DFT results

a free-standing (101) film of 6 cation layers cut from tetragonal (P42/nmc) HfO2, indexed on a 3.6 × 3.6 × 5.2 Å cell, bare, doped with 1 Si for Hf per 45 Å² cell, dopants in the second cation layer by one-shot HSE06 on r2SCAN+rVV10 orbitals and geometries (remark: not checked against measurements) → E_sol (α-cristobalite in, m-HfO2 out) 0.821 eV per Si